Within SevenNet-0 (machine-learned potential), Zn₂BiSbO₆ (#148) is found to have a bulk modulus of 129 GPa.
Ti₂PtPd (#65) was studied in EAM (force field), where its bulk modulus equals 147 GPa.
Li2CdBr4 (P-42m) was studied in MACE-MPA-0 (machine-learned potential), where its bulk modulus equals 12 GPa.
Within DFT (PBEsol), Ca2AgAlS4 (I-42m) is found to have a bulk modulus of 52 GPa.
ZnSiSe3 (R-3) was studied in DFT-LDA (remark: doubtful: it relaxed to a cell whose proportions differ from the given one's by over 8%), where its bulk modulus equals 62 GPa.
Within DFT (PBEsol), CdHg₂Zn₃S₆ (#25) is found to have a bulk modulus of 69 GPa.
Within DFT (PBEsol), La2PtPdP2 (P-6m2) is found to have a bulk modulus of 120 GPa.
Within hybrid DFT (HSE06), BaMg₂Au₂ (#139) is found to have a bulk modulus of 45 GPa.
Within EAM (force field), Ta₄CuAu₂ (#65) is found to have a bulk modulus of 164 GPa.
Pt₂CuB (#164) was studied in DFT (PBEsol), where its bulk modulus equals 202 GPa.
AuInSe₄ (#12) was studied in hybrid DFT (HSE06) (remark: doubtful: it relaxed to a cell whose proportions differ from the given one's by over 8%), where its bulk modulus equals 29 GPa.
Within DFT (PBEsol), Ni3B (R-3c) is found to have a bulk modulus of 217 GPa.
Ti₂NbAl₅ (#47) was studied in DFT (PBEsol), where its bulk modulus equals 124 GPa.
Li₃CaRu₂Ga₆ (#160) was studied in DFT (PBEsol), where its bulk modulus equals 85 GPa.
TiNbZn₄ (#216) was studied in MACE-MPA-0 (machine-learned potential), where its bulk modulus equals 135 GPa.
Within GAM, RbScGeCl₆ (#149) is found to have a bulk modulus of 17 GPa.
Within DFT (PBEsol), PdNiSb (#216) is found to have a bulk modulus of 145 GPa.
Within DFT (PBEsol), Sc₄La₃BiO₁₂ (#1) is found to have a bulk modulus of 131 GPa.
Within DFT (PBEsol), Mo3Ir2Cu3 (Amm2) is found to have a bulk modulus of 246 GPa.
Within PET-OMAD-S (machine-learned potential), TiNbCuAl₃ (#160) is found to have a bulk modulus of 129 GPa.
Within HISS, CuAgHgI₄ (#82) is found to have a bulk modulus of 13 GPa.
MgMoCu₂ (#123) was studied in DFT (PBEsol), where its bulk modulus equals 133 GPa.
Within DFT (PBEsol), CaNiPd (#74) is found to have a bulk modulus of 107 GPa.
Within PET-MAD-S 1.6 (machine-learned potential), FrRb₂Ag₃Sb₂ (#166) is found to have a bulk modulus of 19 GPa.